Simulation summary

| Crystal | Functional | Conduction band offset of the top layer with respect to the bottom layer [eV] |
|---|---|---|
| 2D heterostructure MgI2/SnSe | r²SCAN+rVV10 with HSE06 band edges | 0.608 |
| 2D heterostructure ZrSe3/phosphorene | r²SCAN+rVV10 with HSE06 band edges | -0.785 |
| 2D heterostructure Ca(OH)2/MoTeS | r²SCAN+rVV10 with HSE06 band edges | 3.71 |
| 2D heterostructure LaOI/SbI3 | r²SCAN+rVV10 with HSE06 band edges | 1.55 |
| 2D heterostructure phosphorene/PtSe2 | r²SCAN+rVV10 with HSE06 band edges | 0.229 |
| PtSeTe on PtTe2 | r²SCAN+rVV10 with HSE06 band edges | 0.194 |
| 2D heterostructure ZrNI/WSSe | r²SCAN+rVV10 with HSE06 band edges | -0.903 |
| 2D heterostructure Mo0.75W0.25S2/MoSTe | r²SCAN+rVV10 with HSE06 band edges | -0.766 |
| SrFI on arsenene | r²SCAN+rVV10 with HSE06 band edges | 1.75 |
| 2D heterostructure CdBr2/In2Se3-tet | r²SCAN+rVV10 with HSE06 band edges | 0.470 |
| 2D heterostructure ZrS2/PtSeS | r²SCAN+rVV10 with HSE06 band edges | -0.380 |
| 2D heterostructure InOCl/PdSe2 | r²SCAN+rVV10 with HSE06 band edges | -0.745 |